DFT results

Formula, Symmetry, Functional, Total magnetic moment per atom [Bohr magnetons per atom]
Bi2Ba3O, "Cmcm, No. 63", r2SCAN+rVV10, 0.00